Calculated properties

V₅B₂Si T2 phase, under uniaxial strain of +1% in the [110] direction by DFT-PBEsol => density of states within about 0.4 eV of the Fermi level 0.483 states/eV per atom, energy relative to the unstrained cell 1.383 meV/atom, uniaxial stress, positive in tension 4.099 GPa